Calculated properties

1. Nb2MoFe (space group P4/mmm): DFT (r2SCAN) Nb magnetic moment -0.31 Bohr magnetons, Mo magnetic moment 0.12 Bohr magnetons, Fe magnetic moment 2.24 Bohr magnetons
2. tetragonal CaRhPd₂B (space group P4/mmm): DFT (r2SCAN) theoretical bandgap energy 0.00 eV
3. hexagonal SrPdAs (space group P6̄m2): DFT (r2SCAN) shortest Pd–As distance 2.48 angstrom, shortest Sr–Pd distance 3.33 angstrom
4. rhombohedral Sr₂NH (space group R3̄m): DFT (r2SCAN) stiffness matrix element C11 108 GPa, stiffness matrix element C12 26.2 GPa, stiffness matrix element C13 18.8 GPa, stiffness matrix element C33 64.0 GPa, stiffness matrix element C44 24.7 GPa, stiffness matrix element C14 -0.7 GPa
5. monoclinic YPtAl₃ (space group P2₁/m): DFT (r2SCAN) optical reflectivity R at 450 nm 51 %, optical reflectivity R at 550 nm 56 %, optical reflectivity R at 633 nm 56 %, optical reflectivity R at 650 nm 56 %
6. Zr3BN (space group Cmcm): DFT (r2SCAN) unscreened intraband plasma energy 3.14 eV, smallest principal Drude plasma energy ħω_p 2.68 eV, lowest plasmon energy 17.67 eV, solar absorptance α_s (opaque) 47 %, luminous transmittance of a 10 nm thick film 26 %, spectral width of the hyperbolic regime 0.00 eV
7. C26H10F2N4Se2 (space group P-1): r²SCAN+rVV10 theoretical smallest direct gap 0.48 eV
8. triclinic TiV₅(PO₄)₆ (space group P1): r²SCAN+U E_form -2.59 eV per atom